Computed values

Q: What does DFT-LDA give for monoclinic ordered Sn1.5Si0.5Pb (space group Cm, No. 8) (remark: doubtful: it includes the strain energy of another functional's geometry)?
A: The formation enthalpy is 0.20 eV/atom.

Task: estimate the DFT (PBE) result for Zr6IrNi6Al16 (space group Fm-3m).
Answer: formation enthalpy -0.68 eV/atom

Q: What does PBE+D3(BJ) give for tetragonal CaSrGe2O6 (space group P4/mmm, No. 123)?
A: The formation enthalpy is -2.23 eV/atom.

Task: estimate the MACE-MPA-0 (machine-learned potential) result for In3Ga2P4As (space group R3m).
Answer: formation enthalpy -0.28 eV/atom

Q: What does DFT (r2SCAN) give for KV2O5 (space group Pmmn) (remark: doubtful: it includes the strain energy of another functional's geometry)?
A: The formation enthalpy is -2.59 eV/atom.

Q: What does DFT (PBE) give for monoclinic zirconium titanium chromium nitride Zr3Ti3CrN7 (space group Cm, No. 8)?
A: The formation enthalpy is -1.50 eV/atom.

Task: estimate the DFT (PBE) result for tetragonal sodium silver selenide NaAgSe (space group I4/mmm, No. 139).
Answer: formation enthalpy -0.59 eV/atom

Task: estimate the SevenNet-0 (machine-learned potential) result for hexagonal AuNiIn intermetallic (space group P63/mmc, No. 194).
Answer: formation enthalpy -0.08 eV/atom

Q: What does DFT-LDA give for trigonal ordered GaSe0.75S0.25 (space group P3m1, No. 156) (remark: doubtful: it includes the strain energy of another functional's geometry)?
A: The formation enthalpy is -0.59 eV/atom.

Q: What does PET-OMat-S (machine-learned potential) give for orthorhombic thallium scandium titanium sulfide TlScTi2S6 (space group Pmm2, No. 25)?
A: The formation enthalpy is -1.16 eV/atom.

Q: What does DFT (r2SCAN) give for orthorhombic tantalum iridium oxide TaIrO4 (space group Pmn21, No. 31) (remark: doubtful: it includes the strain energy of another functional's geometry)?
A: The formation enthalpy is -1.97 eV/atom.

Task: estimate the DFT (PBE) result for L12 NbCo3.
Answer: formation enthalpy -0.18 eV/atom
In the lab, NbCo3 (phase not stated) shows a formation enthalpy of -14.1 kcal/mol (298 K).

Q: What does DFT (PBEsol) give for tetragonal Si5C3Ge2 (space group I-4m2, No. 119)?
A: The formation enthalpy is 0.21 eV/atom.

Q: What does DFT (PBE) give for Lu2CoGa8 (space group P4/mmm)?
A: The formation enthalpy is -0.45 eV/atom.

Q: What does DFT (PBE) give for monoclinic LaYO3 (lanthanum yttrium oxide) (space group P21/m, No. 11)?
A: The formation enthalpy is -3.48 eV/atom.

Q: What does DFT (PBEsol) give for rhombohedral strontium mercury sulfide SrHg4S5 (space group R-3m, No. 166)?
A: The formation enthalpy is -0.43 eV/atom.

Task: estimate the DFT (PBE) result for MnRh (space group Pm-3m).
Answer: formation enthalpy -0.18 eV/atom

Q: What does DFT (PBE) give for monoclinic SnGe2Te3 (space group C2/m, No. 12)?
A: The formation enthalpy is -0.14 eV/atom.

Task: estimate the PW91 result for HfZrO4 (space group I41/a) (remark: doubtful: it includes the strain energy of another functional's geometry).
Answer: formation enthalpy -3.56 eV/atom

Task: estimate the MACE-MPA-0 (machine-learned potential) result for TaSi2 (space group Cmcm).
Answer: formation enthalpy -0.35 eV/atom
In experiments on TaSi2 (P6222), the formation enthalpy is -116.8 kJ/mol.

Task: estimate the DFT (PBE) result for trigonal MgHg3S2Te2 (space group P3m1, No. 156).
Answer: formation enthalpy -0.40 eV/atom

Q: What does DFT (r2SCAN) give for cubic PtCu intermetallic (space group Pm-3m, No. 221)?
A: The formation enthalpy is -0.13 eV/atom.

Q: What does DFT (PBEsol) give for rhombohedral gallium indium oxide GaInO3 (space group R3, No. 146)?
A: The formation enthalpy is -1.68 eV/atom.

Q: What does rVV10 give for orthorhombic ordered PbS0.5Se0.5 (space group Amm2, No. 38)?
A: The formation enthalpy is -0.58 eV/atom.